Computed values

the study of adsorption in HSE06 (starting from r2SCAN's structures) gives the (001) face of tetragonal Ti2VMo2 (I4/mmm, No. 139) a hybrid-DFT (HSE06) adsorption energy for *H of -0.87 eV, a hybrid-DFT (HSE06) adsorption energy for *N of -3.16 eV and a ΔΔE_ads(H − N) from HSE06 hybrid DFT of 2.29 eV.